DFT results

Y2Zr4In3N3 in C2/c, no. 15
functional: DFT-r2SCAN
plasma frequency: 2.71 eV
rms Fermi velocity: 4.07 ×10⁵ m/s
resistivity times mean free path: 29.0 ×10⁻¹⁶ Ω m²
lowest plasma frequency: 1.47 eV
highest plasma frequency: 3.33 eV
resistivity times mean free path along best axis: 20.0 ×10⁻¹⁶ Ω m²

ZrTi4Co in C2/m, no. 12
functional: DFT-r2SCAN
plasma frequency: 2.14 eV
rms Fermi velocity: 1.89 ×10⁵ m/s
resistivity times mean free path: 23.1 ×10⁻¹⁶ Ω m²
lowest plasma frequency: 1.49 eV
highest plasma frequency: 2.59 eV
resistivity times mean free path along best axis: 16.0 ×10⁻¹⁶ Ω m²

Ba2Zn3GaAl4 in P-4m2, no. 115
functional: DFT-r2SCAN
plasma frequency: 4.61 eV
rms Fermi velocity: 7.02 ×10⁵ m/s
resistivity times mean free path: 17.3 ×10⁻¹⁶ Ω m²
lowest plasma frequency: 3.32 eV
highest plasma frequency: 5.14 eV
resistivity times mean free path along best axis: 13.8 ×10⁻¹⁶ Ω m²

Hf2AgAu in Pmma, no. 51
functional: DFT-r2SCAN
plasma frequency: 3.76 eV
rms Fermi velocity: 4.56 ×10⁵ m/s
resistivity times mean free path: 17.4 ×10⁻¹⁶ Ω m²
lowest plasma frequency: 3.03 eV
highest plasma frequency: 4.27 eV
resistivity times mean free path along best axis: 13.9 ×10⁻¹⁶ Ω m²